DFT results

monoclinic Au<sub>11</sub>CaPd (space group C2/m) / r²SCAN / mean net atomic charge of Ca from Bader analysis: 1.55 e / mean net atomic charge of Pd from Bader analysis: 0.00 e / mean net atomic charge of Au from Bader analysis: -0.14 e
orthorhombic Mg<sub>2</sub>Pd<sub>3</sub>Si (space group Cmmm) / r²SCAN / mean net atomic charge of Mg from Bader analysis: 1.59 e / mean net atomic charge of Pd from Bader analysis: -1.22 e / mean net atomic charge of Si from Bader analysis: 0.47 e